We ran MACE-MPA-0 (machine-learned potential) on trigonal NbCrCN (P3m1, trigonal) and found that its lowest optical phonon at the zone centre (negative if imaginary) is 153.8 cm⁻¹.
We ran PBE+D3(BJ) on trigonal HfTaSSe<sub>3</sub> (P3m1, trigonal) and found that its lowest optical phonon at the zone centre (negative if imaginary) is 26.72 cm⁻¹.
We ran SevenNet-l3i5 (machine-learned potential) on trigonal MgCdZnS<sub>3</sub> (P3m1, trigonal) and found that its lowest optical phonon at the zone centre (negative if imaginary) is 43.93 cm⁻¹.
When tetragonal K<sub>2</sub>TaBiO<sub>6</sub> (P4/mmm, tetragonal) is calculated with MACE-MPA-0 (machine-learned potential), the lowest optical phonon at the zone centre (negative if imaginary) is -154.1 cm⁻¹.
When monoclinic Mg<sub>3</sub>CuO<sub>4</sub> (Cm, monoclinic) is calculated with MACE-MPA-0 (machine-learned potential), the lowest optical phonon at the zone centre (negative if imaginary) is 82.22 cm⁻¹.
We ran PET-OMAD-S (machine-learned potential) on Cd2BeS2Se (Imm2) and found that its lowest optical phonon at the zone centre (negative if imaginary) is 47.25 cm⁻¹.
We ran PET-OMat-S (machine-learned potential) on rhombohedral LiVSe<sub>2</sub> (R-3m, rhombohedral) and found that its lowest optical phonon at the zone centre (negative if imaginary) is 140.3 cm⁻¹.
We ran PET-OMat-S (machine-learned potential) on GaAlAs2 (P3m1) (-2.4% biaxial strain in the (0001) plane, other dimensions held) and found that its lowest optical phonon at the zone centre (negative if imaginary) is 58.08 cm⁻¹.
We ran GGA-PBE on rhombohedral NaInO<sub>2</sub> (R-3m, rhombohedral) and found that its lowest optical phonon at the zone centre (negative if imaginary) is -112.6 cm⁻¹.
When Cs2FBr (R-3m) is calculated with GGA-PBE, the lowest optical phonon at the zone centre (negative if imaginary) is 40.54 cm⁻¹.
When rhombohedral GaS (R-3m, rhombohedral) (-1.2% biaxial strain parallel to (0001)) is calculated with PBE+D3(BJ), the lowest optical phonon at the zone centre (negative if imaginary) is 70.32 cm⁻¹.
We ran PET-OMat-S (machine-learned potential) on trigonal InGaN<sub>2</sub> (P3m1, trigonal) ((10-10) in-plane biaxial strain of +2%, no out-of-plane cell relaxation) and found that its lowest optical phonon at the zone centre (negative if imaginary) is 108.9 cm⁻¹.
We ran PET-OMat-S (machine-learned potential) on orthorhombic Y<sub>3</sub>Sc<sub>3</sub>FeSb<sub>2</sub> (Amm2, orthorhombic) and found that its lowest optical phonon at the zone centre (negative if imaginary) is 66.48 cm⁻¹.
When orthorhombic SnGe<sub>2</sub>O<sub>6</sub> (C222, orthorhombic) is calculated with MACE-MPA-0+D3(BJ) (machine-learned potential), the lowest optical phonon at the zone centre (negative if imaginary) is -109.0 cm⁻¹.
We ran PET-OMAD-S (machine-learned potential) on Zn2STe (R3m) (+0.8% biaxial strain in the (0001) plane) and found that its lowest optical phonon at the zone centre (negative if imaginary) is 50.96 cm⁻¹.
When monoclinic Mg<sub>3</sub>N<sub>2</sub>O<sub>8</sub> (P2<sub>1</sub>/c, monoclinic) is calculated with GGA-PBE, the lowest optical phonon at the zone centre (negative if imaginary) is 111.5 cm⁻¹.
We ran PBE+D3(BJ) on rhombohedral Zn<sub>2</sub>PBr (R3m, rhombohedral) and found that its lowest optical phonon at the zone centre (negative if imaginary) is 48.79 cm⁻¹.
When tetragonal Sr<sub>2</sub>GaAsN<sub>4</sub> (P4mm, tetragonal) is calculated with PET-OMat-S (machine-learned potential), the lowest optical phonon at the zone centre (negative if imaginary) is 91.68 cm⁻¹.
We ran GGA-PBEsol on orthorhombic BaTiO<sub>3</sub> (Amm2, orthorhombic) (-2% biaxial strain parallel to (100)) and found that its lowest optical phonon at the zone centre (negative if imaginary) is -201.9 cm⁻¹, its mean electronic relative permittivity is 6.471 and its long-wavelength refractive index (mean over directions) is 2.544. Measurements on unstrained BaTiO3 (P4mm) find an electronic permittivity of 5.8 (from n squared). Measurements on unstrained BaTiO3 (orthorhombic, Amm2) find a refractive index of 2.395 (at 589 nm, least principal value).
When Al3As2Sb (Imm2) is calculated with PET-MAD-S 1.6 (machine-learned potential), the lowest optical phonon at the zone centre (negative if imaginary) is 78.21 cm⁻¹.
When orthorhombic Ti<sub>4</sub>InAl<sub>3</sub> (Cmmm, orthorhombic) is calculated with PET-OMAD-S (machine-learned potential), the lowest optical phonon at the zone centre (negative if imaginary) is 143.5 cm⁻¹.
When a 2D sheet of C (+1.5% uniaxial strain along the shortest lattice vector) is calculated with PET-MAD-S 1.6 (machine-learned potential), the lowest optical phonon at the zone centre (negative if imaginary) is 815.9 cm⁻¹.
When tetragonal Si<sub>2</sub>GeSn (P-4m2, tetragonal) ((110) in-plane biaxial strain of +1%, no out-of-plane cell relaxation) is calculated with GGA-PBEsol, the lowest optical phonon at the zone centre (negative if imaginary) is 73.64 cm⁻¹.
When hexagonal CoSe (P6<sub>3</sub>/mmc, hexagonal) is calculated with PET-OMat-S (machine-learned potential), the lowest optical phonon at the zone centre (negative if imaginary) is 84.77 cm⁻¹.
When 2H-AuAlO<sub>2</sub> is calculated with PBE+D3(BJ)+U, the lowest optical phonon at the zone centre (negative if imaginary) is 56.99 cm⁻¹.
We ran EAM (force field) on rhombohedral PtCoFe<sub>6</sub> (R-3m, rhombohedral) and found that its lowest optical phonon at the zone centre (negative if imaginary) is 115.9 cm⁻¹.
We ran MEAM (force field) on hexagonal Ti (P6/mmm, hexagonal) and found that its lowest optical phonon at the zone centre (negative if imaginary) is 75.30 cm⁻¹.
We ran GGA-PBEsol on a 2D sheet of CdI<sub>2</sub> (strained +1.5% along both in-plane axes) and found that its lowest optical phonon at the zone centre (negative if imaginary) is 50.83 cm⁻¹.
When orthorhombic LuScAl<sub>2</sub>O<sub>6</sub> (Imm2, orthorhombic) (in the LaScAl<sub>2</sub>O<sub>6</sub> lattice) is calculated with GGA-PBEsol, the lowest optical phonon at the zone centre (negative if imaginary) is -75.84 cm⁻¹, the mean electronic relative permittivity is 4.406 and the long-wavelength refractive index (mean over directions) is 2.099.
We ran MACE-MPA-0 (machine-learned potential) on tetragonal Rb<sub>6</sub>PbO<sub>5</sub> (I4mm, tetragonal) and found that its lowest optical phonon at the zone centre (negative if imaginary) is 30.20 cm⁻¹.
When rhombohedral GaAl<sub>2</sub>B<sub>2</sub>N<sub>5</sub> (R3m, rhombohedral) (ε = -3.6% along [0001], all other strain components zero) is calculated with GGA-PBE, the lowest optical phonon at the zone centre (negative if imaginary) is 109.8 cm⁻¹, the mean electronic relative permittivity is 4.945, the long-wavelength refractive index (mean over directions) is 2.224 and the birefringence (extraordinary less ordinary index) is -0.075.
We ran GGA-PBE on cubic Na<sub>2</sub>O (Pn-3m, cubic) (in the Ag<sub>2</sub>O lattice) and found that its lowest optical phonon at the zone centre (negative if imaginary) is -125.9 cm⁻¹.